DFT results

Formula, Symmetry, Functional, Result
La2Ir4GaSi3, P-4m2, BLYP, DOS near EF (about ±0.4 eV) 0.559 states/eV per atom
Co21Ni2Pt, Immm, SevenNet-l3i5 (machine-learned potential), bulk modulus 148 GPa